We ran r²SCAN shifted to the HSE06 gap on SrTe2O6 (P312) and found that its refractive index at 589 nm (across c) is 2.20 and its refractive index at 589 nm (along c) is 2.03.
We ran DFT-r2SCAN on YPt9Sn2 (P4/mmm) and found that its unscreened plasma energy of free electrons is 2.93 eV, its least unscreened plasma energy over polarisations is 2.79 eV, its lowest plasmon is 13.02 eV, its sunlight absorbed by an opaque piece is 43 %, its daylight through a 10 nm film is 12 % and its width of hyperbolic range is 0.00 eV.